Pt6PdSn (P4/mmm), neutral Sn antisite on the Pt site (next to 4 Pd and 8 Pt), simulation box of 32 atoms
functional: r2SCAN+D3(BJ)+SOC
near-Fermi-level density of states (DOS, window half-width ≈ 0.4 eV): 0.806 states/eV per atom

Ba2AuSb (Fm-3m), (110) surface, 8.6 Å film
functional: r2SCAN+D3(BJ)
IP: 3.17 eV

Rb2MgCl2Br2 (I4/mmm)
functional: GGA-PBEsol
static dielectric constant ε0: 6.9

NiSe2V2O10 (P-1), neutral Ni self-interstitial, simulation box of 30 atoms
functional: r²SCAN
maximum host-atom displacement: 0.421 angstrom

Sc2Rh4ZnAgB (I4mm)
functional: r²SCAN
E_f: -0.70 eV per atom

(010)-oriented UWC2 surface (Pnma), film 8.0 angstroms in thickness
functional: r²SCAN
vacuum work function: 3.33 eV

FeRh2S4 (I4_1/amd), neutral Rh-site vacancy, simulation box of 28 atoms
functional: GGA-PBEsol
near-Fermi-level density of states (DOS, window half-width ≈ 0.4 eV): 0.589 states/eV per atom

TiW4 (I4/m)
functional: EAM (force field)
G_Hill: 129.1 GPa
aggregate Young's modulus Y (VRH): 329.7 GPa
elastic modulus C11: 408.3 GPa
elastic modulus C12: 149.4 GPa
elastic modulus C13: 170.7 GPa
elastic modulus C33: 417.1 GPa

Si (P21/m), (100) surface, 14.2 Å film, hydrogen-capped
functional: HSE
IP: 5.34 eV

Na2LiNb3Rh3In3 (Imm2)
functional: SevenNet-l3i5 (machine-learned potential)
remark: doubtful: it relaxed to a cell whose proportions differ from the given one's by over 8%
atomic volume: 17.3 A^3/atom

TaRu3Si2 (P4/mmm)
functional: optB88-vdW
near-Fermi-level density of states (DOS, window half-width ≈ 0.2 eV): 0.535 states/eV per atom

Mn2Cr6Co (Immm)
functional: GGA-PBEsol
total magnetic moment per atom: 0.29 μB/atom

Nb3B2 (P4/mbm), substitutional Cd impurity at the Nb site (12-fold site), substituted fraction x = 1/18
functional: r²SCAN
ΔE_sub: 2.08 eV

(101)-oriented AuAgIn4 surface (P4/mmm), film 11.3 angstroms in thickness
functional: HSE
remark: doubtful: it includes the strain energy of another functional's geometry
specific surface energy: 0.62 J m⁻²

luzonite Cu3AsS4, substitutional Ga impurity at the As site, substituted fraction x = 1/5
functional: r2SCAN+SOC
remark: doubtful: it includes the strain energy of another functional's geometry
ΔE_sub: -1.92 eV

MoPt2Si3 (Pmc2_1)
functional: BEEF-vdW
near-Fermi-level density of states (DOS, window half-width ≈ 0.4 eV): 0.238 states/eV per atom

ScZr3N (Pm-3m), neutral Sc-site vacancy, simulation box of 35 atoms
functional: DFT-LDA
near-Fermi-level density of states (DOS, window half-width ≈ 0.4 eV): 0.907 states/eV per atom

(110)-oriented Zr8N2O3 surface (C2/m), film 16.4 angstroms in thickness
functional: MACE-MPA-0 (machine-learned potential)
specific surface energy: 1.66 J m⁻²

MnRhCl6 (C2), sheet, 1 layer
functional: DFT-LDA
total magnetic moment per atom: 0.50 μB/atom

SrMgAu5 (I-4m2)
functional: GGA-PBEsol
atomic volume: 19.6 A^3/atom

Cs2RbK2CuSb2 (R-3m), neutral Cu-site vacancy, simulation box of 32 atoms
functional: DFT-LDA
remark: doubtful: the moment doesn't fit the electron count, so bands are partly filled on this k-mesh
net spin magnetisation per cell: 0.800 μ_B
maximum site-projected spin moment: 0.104 μ_B

(110)-oriented La2PdZn surface (P2_1/m), film 10.6 angstroms in thickness
functional: r²SCAN
calculated band gap: 0.00 eV

CdHgTe2 (P21/c), neutral Te vacancy (site 2 of 2), 32-atom cell
functional: evGW0@r2SCAN
calculated largest Eg near the Fermi energy: 1.459 eV
calculated occupied-unoccupied gap: 1.459 eV

ordered InP0.5Sb0.5 (P1)
functional: optPBE-vdW
remark: doubtful: the k-points may have missed a band edge, or a crossing of bands
calculated largest Eg near the Fermi energy: 0.219 eV
calculated occupied-unoccupied gap: 0.219 eV